Relaxed structures from a DFT study of interstitial Li at the As core of the 30° Shockley partial in GaAs (F-43m)

They can include metastable forms and reference structures, such as a clean host or a free molecule. Learned potentials proposed many of the starting structures, and made any amorphous part.

The defect in the dipole's cell (As288Ga288Li, charge +1), relaxed in r2SCAN:
577
Lattice="21.4436 -19.6645 0.9696 20.3312 19.6645 -0.8532 0 0 16.0337" pbc="T T T"
As 12.495 9.409 -0.36
Ga 28.723 10.136 -0.29
As 17.197 6.134 -0.184
As 24.148 6.115 -0.153
Ga 19.518 6.941 -0.151
Ga 26.454 6.918 -0.206
As 19.488 9.394 -0.164
As 26.412 9.375 -0.211
Ga 14.83 10.217 -0.233
Ga 21.804 10.204 -0.158
As 14.855 12.676 -0.206
Ga 24.106 13.476 -0.151
As 21.913 2.848 -0.072
Ga 17.267 3.684 -0.118
Ga 24.218 3.662 -0.098
As 21.801 12.661 -0.122
Ga 17.186 13.489 -0.132
As 24.125 15.931 -0.073
Ga 22.028 0.396 0.045
As 17.25 15.944 -0.046
Ga 19.577 16.781 -0.019
As 12.973 -0.439 0.141
Ga 15.227 0.421 0.052
Ga 26.862 -2.861 0.237
Ga 13.044 -2.89 0.284
As 29.295 -6.936 0.401
As 31.643 -3.587 0.394
Ga 10.76 -6.329 0.47
Ga 31.623 -6.067 0.495
As 10.788 -3.88 0.485
As 8.386 -7.072 0.593
Li 8.397 -4.615 0.633
Ga 6.065 -2.868 0.726
Ga 33.999 -2.808 0.861
As 6.136 -0.408 0.862
Ga 3.89 0.454 0.968
As 41.222 -0.422 1.1
Ga 38.931 0.413 1.16
As 4.217 2.891 1.204
As 34.162 -0.367 1.279
Ga 6.578 3.693 1.266
As 6.636 6.148 1.368
Ga 34.489 3.744 1.506
As 34.527 6.187 1.536
Ga 8.982 6.934 1.557
Ga 11.329 10.256 1.617
As 11.432 2.819 1.684
As 32.19 2.991 1.675
As 13.692 6.135 1.722
Ga 29.91 6.979 1.674
As 29.898 9.424 1.705
As 9.588 -0.593 1.765
Ga 13.751 3.682 1.799
Ga 27.68 3.67 1.85
As 27.621 6.128 1.79
Ga 16.021 6.948 1.806
As 16.002 9.404 1.785
As 22.957 9.384 1.842
Ga 18.326 10.214 1.838
Ga 25.266 10.188 1.81
As 25.243 12.644 1.838
As 18.435 2.857 1.91
As 25.382 2.851 1.91
Ga 20.748 3.669 1.92
As 20.679 6.121 1.862
Ga 22.992 6.929 1.853
As 18.339 12.67 1.874
Ga 20.655 13.488 1.894
As 23.22 -0.422 2.048
As 30.043 -0.411 1.954
Ga 25.521 0.398 2.009
As 20.705 15.944 1.978
Ga 23.013 16.784 1.961
As 16.281 -0.413 2.114
Ga 11.78 0.414 2.082
Ga 18.582 0.409 2.069
As 18.728 -16.788 2.209
Ga 21.038 -15.955 2.176
As 21.045 -3.686 2.19
Ga 16.419 -2.865 2.216
Ga 23.358 -2.872 2.192
As 21.105 -13.501 2.251
Ga 16.498 -12.671 2.312
Ga 23.424 -12.682 2.261
As 16.503 -10.221 2.336
As 23.449 -10.227 2.289
Ga 18.813 -9.406 2.291
Ga 25.774 -9.413 2.332
As 18.791 -6.953 2.274
As 25.768 -6.957 2.306
Ga 21.104 -6.138 2.257
As 14.122 -3.705 2.312
As 28.053 -3.68 2.284
Ga 30.373 -2.824 2.321
Ga 14.166 -6.161 2.351
Ga 28.093 -6.136 2.378
Ga 32.17 0.651 2.377
As 30.45 -10.256 2.484
Ga 11.884 -9.451 2.467
As 11.868 -7.004 2.505
As 32.794 -6.934 2.535
Ga 9.595 -2.948 2.466
Ga 7.209 -6.238 2.657
As 7.247 -3.743 2.698
Ga 35.135 -6.149 2.757
As 35.19 -3.692 2.843
Ga 7.489 0.429 2.752
Ga 37.544 -2.889 2.937
As 2.829 -0.419 2.978
Ga 0.542 0.425 3.037
As 37.789 -0.436 3.147
Ga 35.506 0.365 3.244
As 7.796 2.836 3.26
As 35.616 2.855 3.461
Ga 10.173 3.594 3.611
As 10.164 6.076 3.595
Ga 33.38 6.983 3.561
As 12.495 9.408 3.649
Ga 31.084 3.84 3.69
As 31.052 6.255 3.682
Ga 12.494 6.935 3.7
Ga 28.732 10.209 3.725
As 14.93 2.858 3.846
As 28.841 2.856 3.842
As 17.191 6.127 3.826
Ga 26.464 6.937 3.801
As 19.489 9.393 3.844
As 26.429 9.392 3.801
Ga 14.827 10.222 3.777
As 14.846 12.683 3.806
As 21.918 2.851 3.934
Ga 17.258 3.674 3.895
Ga 24.221 3.665 3.908
As 24.159 6.12 3.854
Ga 19.513 6.938 3.859
Ga 21.805 10.207 3.852
As 21.811 12.665 3.886
Ga 17.177 13.489 3.882
Ga 24.12 13.483 3.867
As 24.169 15.944 3.93
Ga 22.064 0.401 4.042
Ga 28.914 0.375 3.98
As 17.232 15.945 3.974
Ga 19.556 16.778 3.996
As 19.769 -0.418 4.064
As 26.628 -0.425 4.057
Ga 15.066 0.416 4.088
As 22.181 -16.78 4.174
Ga 17.576 -15.964 4.231
Ga 24.508 -15.947 4.185
As 17.58 -3.69 4.218
As 24.532 -3.693 4.22
Ga 19.883 -2.869 4.185
As 12.738 -0.428 4.202
As 17.639 -13.505 4.299
As 24.582 -13.494 4.269
Ga 19.948 -12.683 4.264
Ga 26.914 -12.682 4.332
As 19.965 -10.226 4.292
Ga 22.282 -9.41 4.29
As 15.33 -6.964 4.342
As 22.266 -6.956 4.271
Ga 17.635 -6.142 4.279
Ga 24.587 -6.146 4.295
Ga 12.957 -2.873 4.307
Ga 26.85 -2.869 4.253
As 13.052 -10.244 4.44
As 26.95 -10.222 4.351
Ga 15.352 -9.414 4.351
As 29.299 -6.933 4.408
As 31.66 -3.585 4.399
Ga 29.285 -9.405 4.46
Ga 10.676 -6.146 4.493
Ga 31.629 -6.067 4.5
As 10.655 -3.663 4.527
As 8.392 -7.003 4.62
Ga 6.137 -2.877 4.771
As 6.412 -0.425 4.821
Ga 34.039 -2.846 4.854
Ga 4.079 0.426 4.942
Ga 32.256 0.646 4.86
As 41.15 -0.423 5.13
Ga 38.861 0.416 5.203
As 4.246 2.879 5.203
As 34.38 -0.433 5.275
Ga 6.593 3.684 5.263
As 6.646 6.142 5.365
Ga 34.51 3.75 5.485
As 34.535 6.191 5.545
As 32.229 2.971 5.639
Ga 8.987 6.934 5.559
Ga 11.329 10.258 5.625
As 11.387 2.791 5.715
As 13.678 6.116 5.735
Ga 29.902 6.996 5.711
As 29.891 9.436 5.717
Ga 13.728 3.655 5.816
Ga 27.671 3.676 5.828
As 27.617 6.133 5.799
Ga 16.011 6.938 5.814
As 15.998 9.395 5.79
Ga 18.324 10.208 5.845
Ga 25.265 10.19 5.816
As 30.243 -0.354 5.948
As 18.441 2.858 5.916
As 25.375 2.852 5.919
Ga 20.752 3.669 5.927
As 20.682 6.122 5.868
Ga 22.994 6.93 5.858
As 22.958 9.384 5.851
As 25.253 12.643 5.852
As 18.34 12.664 5.879
Ga 20.657 13.487 5.898
Ga 18.599 0.409 6.041
Ga 25.484 0.398 6.047
As 20.713 15.943 5.975
Ga 23.024 16.786 5.957
As 16.306 -0.419 6.061
As 23.193 -0.425 6.075
As 18.714 -16.786 6.222
Ga 21.028 -15.953 6.188
As 21.041 -3.687 6.205
Ga 16.419 -2.87 6.211
Ga 23.353 -2.874 6.204
As 21.1 -13.498 6.261
Ga 16.504 -12.668 6.318
Ga 23.419 -12.674 6.272
As 16.504 -10.217 6.348
As 23.45 -10.22 6.298
Ga 18.813 -9.405 6.302
Ga 25.776 -9.406 6.343
As 18.788 -6.952 6.288
As 25.776 -6.948 6.314
Ga 14.166 -6.161 6.347
Ga 21.101 -6.139 6.269
As 14.127 -3.708 6.289
As 28.076 -3.661 6.289
Ga 30.402 -2.787 6.319
Ga 11.63 0.394 6.275
Ga 11.877 -9.449 6.443
As 11.868 -7.005 6.441
Ga 28.105 -6.122 6.384
As 30.451 -10.257 6.49
As 32.79 -6.932 6.546
Ga 7.22 -6.219 6.642
Ga 9.524 -2.997 6.641
As 7.23 -3.777 6.723
Ga 35.129 -6.147 6.777
As 35.174 -3.689 6.879
As 2.867 -0.413 6.917
Ga 37.523 -2.877 6.958
Ga 0.575 0.425 6.993
Ga 7.351 0.444 6.954
As 37.705 -0.418 7.203
As 9.517 -0.605 7.258
Ga 35.409 0.443 7.335
As 7.758 2.86 7.289
As 35.599 2.901 7.481
Ga 10.149 3.611 7.631
As 10.155 6.087 7.606
Ga 33.372 6.99 7.567
Ga 31.086 3.722 7.675
As 31.071 6.176 7.677
Ga 12.49 6.938 7.708
As 12.495 9.409 7.657
Ga 28.72 10.217 7.73
As 28.814 2.881 7.839
As 17.197 6.134 7.833
Ga 26.456 6.929 7.811
As 26.425 9.383 7.807
Ga 14.83 10.217 7.784
As 14.855 12.676 7.811
Ga 29 0.436 7.912
As 21.914 2.849 7.945
As 14.951 2.855 7.852
Ga 17.265 3.684 7.899
Ga 24.219 3.665 7.919
As 24.151 6.118 7.864
Ga 19.518 6.941 7.865
As 19.488 9.394 7.853
Ga 21.803 10.205 7.859
As 21.802 12.66 7.895
Ga 17.185 13.489 7.885
Ga 24.107 13.477 7.867
As 24.134 15.932 7.942
As 26.7 -0.413 8.033
As 17.249 15.944 7.971
Ga 19.577 16.78 7.998
As 19.726 -0.416 8.081
Ga 15.22 0.418 8.069
Ga 22.029 0.397 8.062
As 22.19 -16.781 8.173
Ga 17.577 -15.958 8.247
Ga 24.517 -15.95 8.183
As 17.565 -3.685 8.229
As 24.542 -3.686 8.226
Ga 19.871 -2.867 8.195
As 12.973 -0.453 8.159
As 17.638 -13.501 8.31
As 24.586 -13.497 8.268
Ga 19.948 -12.681 8.275
Ga 26.92 -12.691 8.334
As 19.969 -10.225 8.301
Ga 22.285 -9.408 8.299
As 22.272 -6.954 8.279
Ga 17.622 -6.139 8.29
Ga 24.593 -6.14 8.302
Ga 12.993 -2.912 8.305
Ga 26.862 -2.86 8.253
As 13.029 -10.223 8.447
As 26.951 -10.229 8.357
Ga 15.339 -9.413 8.361
As 15.314 -6.96 8.352
As 29.295 -6.936 8.418
As 31.643 -3.587 8.411
Ga 29.284 -9.409 8.467
Ga 10.73 -6.305 8.488
Ga 31.623 -6.067 8.512
As 10.762 -3.895 8.498
As 8.393 -7.011 8.614
Ga 6.092 -2.894 8.736
Ga 33.999 -2.808 8.878
As 6.137 -0.422 8.878
Ga 3.898 0.45 8.985
As 41.222 -0.422 9.117
Ga 38.931 0.413 9.177
As 4.218 2.889 9.221
As 34.163 -0.367 9.296
Ga 6.578 3.694 9.283
As 6.636 6.149 9.386
Ga 34.489 3.744 9.522
As 34.527 6.187 9.552
Ga 8.981 6.934 9.574
Ga 11.329 10.256 9.634
As 11.43 2.815 9.699
As 32.19 2.991 9.691
As 13.691 6.134 9.738
Ga 29.908 6.987 9.687
As 29.893 9.429 9.708
As 9.585 -0.613 9.782
Ga 13.747 3.68 9.814
As 27.622 6.129 9.806
Ga 16.02 6.948 9.822
As 16.001 9.403 9.801
Ga 25.266 10.195 9.817
As 25.259 12.648 9.849
As 18.435 2.857 9.927
As 25.382 2.852 9.926
Ga 20.748 3.669 9.936
Ga 27.68 3.671 9.866
As 20.68 6.122 9.878
Ga 22.992 6.931 9.869
As 22.959 9.386 9.858
Ga 18.326 10.213 9.854
As 18.338 12.669 9.891
Ga 20.654 13.488 9.908
As 30.043 -0.411 9.971
Ga 25.521 0.398 10.025
As 20.705 15.944 9.994
Ga 23.015 16.78 9.971
As 16.281 -0.414 10.129
As 23.22 -0.422 10.064
Ga 11.77 0.405 10.09
Ga 18.581 0.41 10.085
As 18.728 -16.788 10.226
Ga 21.038 -15.955 10.193
As 21.045 -3.686 10.207
Ga 16.416 -2.865 10.232
Ga 23.358 -2.872 10.209
As 21.105 -13.501 10.268
Ga 16.498 -12.671 10.329
Ga 23.424 -12.682 10.278
As 23.449 -10.226 10.306
Ga 18.812 -9.406 10.307
Ga 25.774 -9.413 10.349
As 18.79 -6.953 10.29
As 25.768 -6.957 10.323
Ga 21.103 -6.138 10.274
As 14.122 -3.704 10.321
As 28.052 -3.68 10.301
Ga 30.373 -2.824 10.337
As 16.503 -10.22 10.352
Ga 14.16 -6.158 10.368
Ga 28.093 -6.136 10.395
Ga 9.558 -2.998 10.421
Ga 32.17 0.65 10.393
As 30.45 -10.256 10.501
Ga 11.877 -9.446 10.483
As 11.865 -7.001 10.51
As 32.793 -6.934 10.552
Ga 7.226 -6.207 10.625
As 7.256 -3.76 10.675
Ga 35.135 -6.149 10.774
Ga 7.496 0.426 10.758
As 35.19 -3.692 10.86
Ga 37.544 -2.889 10.954
As 2.829 -0.422 10.992
Ga 0.543 0.424 11.053
As 37.79 -0.436 11.164
Ga 35.506 0.365 11.261
As 7.796 2.834 11.275
As 35.616 2.855 11.477
Ga 10.17 3.594 11.623
As 10.164 6.076 11.611
Ga 33.38 6.983 11.577
Ga 31.084 3.839 11.705
As 31.052 6.255 11.693
Ga 12.494 6.935 11.716
As 12.495 9.408 11.666
Ga 28.732 10.209 11.728
As 17.191 6.126 11.843
Ga 26.463 6.937 11.815
As 26.429 9.392 11.81
Ga 14.827 10.222 11.793
As 14.846 12.684 11.823
As 14.93 2.857 11.862
As 28.841 2.856 11.857
Ga 17.258 3.673 11.911
Ga 24.221 3.665 11.925
As 24.158 6.12 11.87
Ga 19.513 6.938 11.875
As 19.489 9.393 11.86
Ga 21.805 10.207 11.865
As 21.811 12.665 11.9
Ga 17.177 13.489 11.898
Ga 24.121 13.483 11.865
As 24.169 15.944 11.946
Ga 28.914 0.375 11.996
As 21.918 2.851 11.95
As 17.232 15.945 11.991
Ga 19.557 16.778 12.012
As 19.769 -0.418 12.08
As 26.628 -0.425 12.073
Ga 15.066 0.415 12.102
Ga 22.064 0.401 12.059
As 22.182 -16.78 12.19
Ga 17.576 -15.964 12.248
Ga 24.508 -15.947 12.201
As 17.581 -3.69 12.233
As 24.532 -3.693 12.236
Ga 19.884 -2.869 12.202
As 12.738 -0.431 12.211
As 17.639 -13.505 12.315
As 24.582 -13.495 12.285
Ga 19.948 -12.683 12.281
Ga 26.914 -12.681 12.349
As 19.965 -10.227 12.309
Ga 22.282 -9.41 12.306
As 22.266 -6.956 12.287
Ga 17.636 -6.142 12.296
Ga 24.587 -6.146 12.312
Ga 12.95 -2.876 12.31
Ga 26.85 -2.869 12.27
As 26.95 -10.222 12.368
Ga 15.352 -9.414 12.368
As 15.33 -6.965 12.356
As 29.299 -6.933 12.425
As 31.66 -3.585 12.416
As 13.051 -10.244 12.453
Ga 29.285 -9.405 12.477
Ga 10.675 -6.146 12.498
Ga 31.629 -6.066 12.517
As 10.647 -3.665 12.507
As 8.39 -7.003 12.606
Ga 6.134 -2.873 12.68
As 6.414 -0.425 12.83
Ga 34.039 -2.846 12.871
Ga 32.255 0.646 12.877
Ga 4.081 0.426 12.954
As 41.151 -0.423 13.146
Ga 38.862 0.416 13.22
As 4.246 2.879 13.219
As 34.38 -0.433 13.292
Ga 6.593 3.683 13.275
As 6.646 6.142 13.382
Ga 34.51 3.749 13.501
As 34.535 6.19 13.561
Ga 8.987 6.934 13.575
Ga 11.329 10.258 13.642
As 11.387 2.793 13.73
As 32.228 2.971 13.655
Ga 29.904 6.987 13.723
As 29.896 9.429 13.718
Ga 13.729 3.655 13.832
Ga 27.671 3.674 13.844
As 13.679 6.117 13.751
As 27.616 6.132 13.814
Ga 16.012 6.938 13.831
As 15.998 9.396 13.807
Ga 25.263 10.184 13.823
As 18.441 2.857 13.933
As 25.375 2.851 13.935
Ga 20.752 3.669 13.943
As 20.681 6.121 13.885
Ga 22.993 6.928 13.873
As 22.956 9.382 13.866
Ga 18.325 10.208 13.861
As 25.24 12.638 13.863
As 18.341 12.664 13.895
Ga 20.659 13.487 13.912
As 30.243 -0.354 13.965
As 20.714 15.944 13.992
Ga 23.024 16.79 13.968
As 16.306 -0.419 14.076
As 23.193 -0.425 14.092
Ga 18.6 0.409 14.057
Ga 25.484 0.397 14.064
As 18.714 -16.786 14.238
Ga 21.028 -15.953 14.204
As 21.041 -3.688 14.221
Ga 16.422 -2.869 14.225
Ga 23.353 -2.875 14.221
As 21.1 -13.499 14.278
Ga 16.504 -12.669 14.335
Ga 23.419 -12.674 14.288
As 23.45 -10.22 14.314
Ga 18.814 -9.405 14.319
As 18.789 -6.953 14.304
As 25.776 -6.948 14.331
Ga 21.102 -6.14 14.286
As 14.126 -3.712 14.293
As 28.076 -3.661 14.306
Ga 30.402 -2.787 14.336
Ga 11.636 0.397 14.279
As 16.505 -10.218 14.364
Ga 25.777 -9.406 14.36
As 11.871 -7.008 14.445
Ga 14.171 -6.165 14.363
Ga 28.105 -6.122 14.401
As 30.451 -10.257 14.507
Ga 11.884 -9.454 14.459
As 32.79 -6.932 14.563
Ga 7.205 -6.246 14.613
Ga 9.541 -2.975 14.61
As 7.2 -3.756 14.686
Ga 35.13 -6.147 14.794
As 35.175 -3.689 14.896
As 2.868 -0.411 14.931
Ga 37.524 -2.877 14.975
Ga 0.575 0.425 15.009
Ga 7.349 0.444 14.962
As 37.705 -0.418 15.22
As 9.52 -0.6 15.272
As 7.758 2.859 15.303
Ga 35.409 0.443 15.352
As 35.599 2.9 15.498
Ga 10.15 3.611 15.648
As 10.155 6.087 15.623
Ga 33.373 6.986 15.584
Ga 31.086 3.72 15.692
As 31.071 6.175 15.694
Ga 12.491 6.937 15.725
Ga 29 0.435 15.929
As 14.952 2.857 15.869
As 28.814 2.88 15.856
As 26.7 -0.413 16.05
As 19.726 -0.417 16.098
As 22.19 -16.781 16.189
Ga 24.516 -15.95 16.198
As 17.564 -3.686 16.245
As 24.542 -3.686 16.243
Ga 19.871 -2.867 16.211
Ga 17.577 -15.959 16.264
As 17.638 -13.501 16.327
As 24.586 -13.497 16.285
Ga 19.948 -12.681 16.292
Ga 26.92 -12.692 16.35
As 19.969 -10.226 16.318
Ga 22.285 -9.408 16.316
As 22.272 -6.954 16.296
Ga 17.625 -6.139 16.307
Ga 24.593 -6.14 16.319
As 26.951 -10.229 16.374
Ga 15.342 -9.415 16.377
As 15.317 -6.962 16.369
As 13.032 -10.226 16.464
Ga 29.284 -9.409 16.484
